Simulation summary

DFT (PBEsol) gives Mn₂CoNi₅ [Pmmm, orthorhombic] a N(E) within ~0.2 eV of E_F of 1.202 states/eV per atom, an electron spin polarization in an energy window around E_F of 21.83 % and a maximum spin magnetic moment on a single atom of 2.858 μB.

DFT (r2SCAN) predicts that TaW₃ [Pm-3n, cubic] ((110) in-plane biaxial strain of +2%, no out-of-plane cell relaxation) has a N(E) within ~0.2 eV of E_F of 0.703 states/eV per atom.

Experimentally, unstrained Ni (fcc, Fm-3m) has an ordered moment of 0.6 μB (for Ni, 0 K, neutron diffraction). DFT (PBE) predicts that fcc Ni (+2.25% shear deformation between [110] and [001]) has a N(E) within ~0.2 eV of E_F of 1.692 states/eV per atom, a ⟨v_F⟩ of 2.748 10⁵ m/s, an electron spin polarization in an energy window around E_F of -79.58 %, a maximum spin magnetic moment on a single atom of 0.627 μB, a strain-induced change in total energy of 2.275 meV/atom and a shear stress τ of 2.966 GPa.

DFT (LDA) gives a sheet of GeIn₂Te₄ a N(E) within ~0.2 eV of E_F of 0.247 states/eV per atom.

DFT (r2SCAN) gives WVS₄ [P-6m2, hexagonal] a N(E) within ~0.2 eV of E_F of 0.141 states/eV per atom, an electron spin polarization in an energy window around E_F of -58.13 % and a maximum spin magnetic moment on a single atom of 0.850 μB.

DFT (LDA) predicts that Fe₂CoPd [R3m, rhombohedral] has a N(E) within ~0.2 eV of E_F of 1.101 states/eV per atom, a ⟨v_F⟩ of 2.403 10⁵ m/s, an electron spin polarization in an energy window around E_F of -61.94 % and a maximum spin magnetic moment on a single atom of 2.743 μB.

WC gives L12 Pt₃Ga [Pm-3m, cubic] a N(E) within ~0.2 eV of E_F of 0.642 states/eV per atom and a ⟨v_F⟩ of 3.513 10⁵ m/s.

DFT (PBE) gives orthorhombic NiGe [Pnma, orthorhombic] (+2% isotropic strain within the (001) plane) a N(E) within ~0.2 eV of E_F of 0.302 states/eV per atom and a mean in-plane stress σ_∥ (positive = tensile) of 4.035 GPa.

DFT (PBE) predicts that Ti5Al2C3 [R-3m] (+1% uniaxial strain along [1-100]) has a N(E) within ~0.2 eV of E_F of 0.305 states/eV per atom.

DFT (PBE) predicts that a sheet of FeSe (+2% uniaxial strain along a shortest lattice vector, other dimensions held) (remark: doubtful) has a N(E) within ~0.2 eV of E_F of 0.694 states/eV per atom, a strain-induced change in total energy of 2.089 meV/atom and a uniaxial membrane stress (negative in compression) of 1.051 N/m.

DFT (PBEsol) gives TaPbS2 [P63/mmc] (remark: doubtful) a N(E) within ~0.2 eV of E_F of 0.334 states/eV per atom.

DFT (r2SCAN) predicts that TiTa₂Nb₂N₅ [I4/mmm, tetragonal] (remark: doubtful) has a N(E) within ~0.2 eV of E_F of 0.407 states/eV per atom.